DFT results

Task: estimate the PET-OMat-S (machine-learned potential) result for trigonal InBNP [P3m1, trigonal].
Answer: formation energy per atom -0.16 eV atom⁻¹

Task: estimate the PBE result for orthorhombic ZrVW [Imma, orthorhombic] (+2.4% biaxial strain in the (010) plane).
Answer: volume per atom 17.9 Å³ per atom

Q: What does LDA give for tetragonal Na₂TlAlCl₆ [P4/mmm, tetragonal]?
A: The formation energy per atom is -1.31 eV atom⁻¹.

Q: What does PBEsol give for monoclinic InGaScAlO₆ [Cm, monoclinic] (remark: doubtful)?
A: The directionally averaged hole effective mass (harmonic mean) is 2.741 m_e.